{"compound": "cubic double perovskite Pb2ScNbO6", "method": "PET-OMat-S (machine-learned potential)", "atomic volume [Å3/atom]": 13.9}
{"compound": "Mo4Al3Pt", "space_group": "Cmm2", "method": "PBEsol", "atomic volume [Å3/atom]": 15.0}